Computed values

Ba2PtAl2 (R-3m), (11-20) surface, 8.6 Å film; DFT-LDA; work function: 1.95 eV
BeCu₂I₄(101) surface (I4̄2m), thickness t = 10.5 Å; DFT (r2SCAN); specific surface energy: 0.12 J m-2
ordered Ta₀.₁₂₅Nb₀.₈₇₅P (Cmm2), oxygen replacing phosphorus (OP) (site 3 of 5), 6.25% O substitution; DFT (PBEsol); N(E) within ~0.4 eV of EF: 0.286 states/eV per atom
MgZnAl (P31m), neutral zinc vacancy (VZn) (next to 6 Al and 3 Mg), 27-atom supercell, referenced to the pure elements; optB88-vdW (remark: doubtful: it includes the strain energy of another functional's geometry); E_form: 0.97 eV
Bi₂Te₂Se(100) surface (P2₁/m), thickness t = 12.3 Å; DFT (r2SCAN); ionization energy: 5.21 eV
PtTe (R-3m), Ir substituting for Pt, 1 in 14; r2SCAN+rVV10; N(E) within ~0.4 eV of EF: 0.447 states/eV per atom
CaSb₂F₁₂ (C2), ultrathin sheet, 2L; HSE06+D3(BJ); electron affinity (EA): 5.10 eV
ordered In₁.₅Al₀.₅O₃ (P6̄m2); hybrid DFT (HSE06); calculated bandgap energy: 2.79 eV
CaMnF₆(010) surface (C2/m), thickness t = 14.3 Å; DFT (r2SCAN); calculated bandgap energy: 2.03 eV
BaSrPbS₄ (P2₁/m); DFT (r2SCAN); calculated density: 4.504 g/cm^3; mean nearest-neighbour distance: 2.636 Å; unit-cell edge length a: 7.172 Å; b-axis length: 7.026 Å; cell parameter along the c axis: 8.594 Å; conventional-cell β: 107.4 degrees
La₃Rh₉B₂Ge (P3̄m1), carbon replacing boron (CB), 25% C substitution; DFT (PBEsol); N(E) within ~0.4 eV of EF: 0.506 states/eV per atom
Nb7Mo5 (Cmmm); HISS; N(E) within ~0.4 eV of EF: 0.712 states/eV per atom
Rb2AgAuH6 (I4/mmm); AM05; calculated width of the largest electronic gap close to EF: 2.032 eV; calculated E_gap (HOMO-LUMO): 2.032 eV
PtPd₃Te₈ (C2/m), phosphorus replacing tellurium (PTe) (site 2 of 3), 1 out of 24; DFT (PBEsol); substitution energy E_sub: 0.65 eV
Ta₈Ni₃Pt (P422); vdW-DF-cx; mean atomic volume: 15.8 A^3/atom
BaNiSnGe2 (I4mm), Co substituting for Ni, 1 in 5; DFT (r2SCAN); unit-cell edge length a: 4.616 Å; cell parameter along the c axis: 10.36 Å; average distance from the impurity site to the 5 nearest atoms: 2.447 Å; relative change in volume per atom: -0.180 %